amorphous-phase Al2O3 with a clean, unfunctionalized surface, etch step *OH + *OH → *O + H2O(g) (H2O forming from OH and a neighbouring OH; once the site has reacted with 2 HF), at a site with one O that starts bonded to H at 0.97, Al at 1.86 and Al at 1.87 Å, whose 0.97 Å bond breaks, 1.11 nm² cell
functional: r2SCAN+rVV10
remark: not checked against measurements; a higher saddle may lie on the way; includes a rearrangement after desorption; one patch of a glass that a learned potential made; the initial surface may have a lower form
overall barrier (largest rise from any state to a later one, desorption included): 1.77 eV

inward migration of N at the mixed Si/Ti-terminated (131) surface of C54-TiSi2, axes a < b < c, the most weakly bound atom of an adsorbed layer of 9.5 N atoms/nm² (7 per cell), with the others left on the surface, from its most stable site on the surface to that up to 2.15 Å deep
functional: r2SCAN+rVV10 on rescaled rev-vdW-DF2 geometries
remark: not checked against measurements; the layer reconstructs the surface, and other reconstructions may be lower; a lower route may have been missed
overall barrier (without zero-point energy): 1.87 eV

amorphous SiO2 with 4.1 OH per nm², reaction O-H* + (O)2SiH(NMe2)* → (O)3SiH* + HNMe2 (later ligand exchange; following O-H* + SiH(NMe2)3 → O-SiH(NMe2)2* + HNMe2 and then O-H* + O-SiH(NMe2)2* → (O)2SiH(NMe2)* + HNMe2; the grafted Si is bonded to two O of the surface), 1.45 nm² cell
functional: r2SCAN+rVV10
remark: this method missed its lab check on barriers; may be largely strain; one patch of a glass that a learned potential made; the path ends above the lowest product, and the step's own rise may be far lower
overall barrier (largest rise from any state to a later one, desorption included): 1.78 eV

N out-diffusion at the Ru(10-11) surface, surface coverage of 4.5 N atoms per nm², 3 per supercell, most weakly adsorbed atom going from its most favorable site no deeper than 2.15 Å to its most favorable surface site, the rest left on the surface
functional: r2SCAN+rVV10 on rescaled rev-vdW-DF2 geometries
remark: not checked against measurements
overall barrier (without zero-point energy): 0.00 eV

α-AlF3(01-12) with one added AlF3 unit, ligand transfer F* + AlCl(CH3)2 → CH3* + AlFCl(CH3), which hands CH3 to the added Al atom (originally bonded to 5 F), 1.92 nm² cell
functional: ωB97M-V//r2SCAN+rVV10
remark: r2SCAN+rVV10 missed its lab check on barriers; a higher saddle may lie on the way; a more strongly bound state lies off this path; the barrier may be largely the molecule's release from another site
overall barrier (largest rise from any state to a later one, desorption included): 2.03 eV

CaF2(111), ligand transfer F* + BCl3 → Cl* + BFCl2, which hands Cl to a top Ca atom (originally bonded to 7 F), lateral cell area of 1.52 nm²
functional: ωB97M-V//r2SCAN+rVV10
remark: r2SCAN+rVV10 missed its lab check on barriers; a lower path may exist; a more strongly bound state lies off this path; the saddle may be that of another motion
overall barrier (largest rise from any state to a later one, desorption included): 0.51 eV

B in-diffusion at γ-TiAl(110) with Al termination, indices of the four-atom cell, 1.5 B atoms/nm², from its most stable site on the surface to that up to 2.15 Å deep
functional: r2SCAN+rVV10 on rescaled rev-vdW-DF2 geometries
remark: not checked against measurements; the slab may have a lower magnetic state
overall barrier (without zero-point energy): 1.22 eV

H out-diffusion at the Pd(111) surface, surface coverage of 15.1 H atoms per nm², 9 per supercell, most weakly adsorbed atom going from its most favorable site no deeper than 2.15 Å to its most favorable surface site, the rest left on the surface
functional: r2SCAN+rVV10 on rescaled rev-vdW-DF2 geometries
remark: not checked against measurements
overall barrier (without zero-point energy): 0.10 eV

outward F diffusion at the mixed Ru/Si-terminated (110) surface of CsCl-type RuSi, θ_F = 1.4 nm⁻², IS: lowest subsurface minimum at depth ≤ 2.15 Å, FS: lowest on-surface minimum
functional: r2SCAN+rVV10 on rescaled rev-vdW-DF2 geometries
remark: not checked against measurements; the shallow and deep sites lie at nearly one depth; a host atom moved far off its site; metastable, as a structure with a displaced host atom lies lower; the saddle leads to a state with a displaced host atom
overall barrier (without zero-point energy): 0.04 eV

HfF4(100), ligand transfer F* + Al(CH3)3 → CH3* + AlF(CH3)2, which hands CH3 to a top Hf atom (originally bonded to 6 F; already with 1 CH3 in place of as many F), 1.52 nm² cell
functional: HSE06-D3(BJ)//r2SCAN+rVV10
remark: r2SCAN+rVV10 missed its lab check on barriers; a higher saddle may lie on the way; a lower path may exist; a more strongly bound state lies off this path; the product has a lower form; the saddle may be that of another motion
overall barrier (largest rise from any state to a later one, desorption included): 2.03 eV

chlorinated (110) face of rutile-phase TiO2 carrying 2.6 terminally bound and 2.6 bridge-bonded chlorine atoms per nm², etch step *TiCl2 + *O + HF(g) + H2O(g) → *TiCl2-F + *O-H + H2O(g), where F is shared with Ti (HF splitting its H-F bond over TiCl2 and O, with H2O as the proton's relay), site with four Ti–O bonds (1.83, 1.84, 1.96, 2.01 Å) and two Ti–Cl bonds (2.47, 2.50 Å) on one Ti in the starting structure, 1.15 nm² per cell
functional: RPBE//r2SCAN+rVV10
remark: not checked against measurements; a barrierless path may exist; a higher saddle may lie on the way; includes the strain of a crowded layer; other bonds change too; sensitive to the slab's thickness; the barrier may be largely the molecule's release from another site; the saddle covers only a later part of the step
overall barrier (largest rise from any state to a later one, desorption included): 0.88 eV

outward diffusion of N at the ferromagnetic Co(0001) surface, surface coverage of 10.5 N atoms per nm², 5 per supercell, most weakly adsorbed atom going from its most favorable site no deeper than 2.15 Å to its most favorable surface site, the rest left on the surface
functional: r2SCAN+rVV10 on rescaled rev-vdW-DF2 geometries
remark: not checked against measurements; metastable, as a structure with another adatom moved lies lower; a lower route may have been missed
overall barrier (without zero-point energy): 1.29 eV

F-terminated wurtzite ZnO(10-10) with 11.9 F/nm², ligand transfer F* + SnCl2 → Cl* + SnFCl, which hands Cl to a top Zn atom (originally bonded to 4 F and 1 O), lateral cell area of 1.34 nm²
functional: HSE06-D3(BJ)//r2SCAN+rVV10
remark: r2SCAN+rVV10 missed its lab check on barriers; a higher saddle may lie on the way; a lower path may exist; a more strongly bound state lies off this path; no saddle was found; the surface is metastable, as it has a lower form
overall barrier (largest rise from any state to a later one, desorption included): 1.44 eV

fluorine-terminated m-ZrO2(-111) with a F surface density of 18.0 nm⁻², ligand transfer F* + SnCl4 → Cl* + SnFCl3, which hands Cl to a top Zr atom (originally bonded to 5 F and 3 O), lateral cell area of 1.33 nm²
functional: RPBE//r2SCAN+rVV10
remark: r2SCAN+rVV10 missed its lab check on barriers; a higher saddle may lie on the way; a more strongly bound state lies off this path; the ligand ends on another atom; the saddle may be that of another motion; the starting site has a lower form; the surface is metastable, as it has a lower form
overall barrier (largest rise from any state to a later one, desorption included): 1.93 eV